Calculated properties

Within WC, ordered In₀.₅Ga₀.₅Sb (space group P3m1) (4 + 4 superlattice) is found to have a computed bandgap energy of 0.0 eV. Measurements on In0.5Ga0.5Sb (alloy, F-43m) find a band gap of 0.43 eV. Within PBE+D3(BJ), Cu₂AlInO₄ (space group P3m1) (1 + 1 superlattice) is found to have a computed bandgap energy of 0.0 eV. cubic MgRbF₃ was studied in PBEsol (remark: doubtful), where its hole effective mass (harmonic mean over directions) equals 2.598 m₀. GeSSe (space group P3m1) was studied in r²SCAN+D3(BJ), where its heat of formation equals -0.2 eV atom⁻¹.